DFT results

r²SCAN predicts that Li2NiH4 [P4/mmm] has a net magnetic moment μ of 0.00 μ_B/atom. r²SCAN predicts that rhombohedral samarium copper cobalt oxide (Sm2CuCoO6) [R-3] has a heat of formation of -2.40 eV per atom. HSE gives monoclinic niobium oxide dibromide [C2] a calculated Eg of 1.78 eV. r²SCAN gives orthorhombic titanium tungsten germanide (Ti2WGe2) [Pmc21] a cell volume per atom of 15.5 Å³ per atom.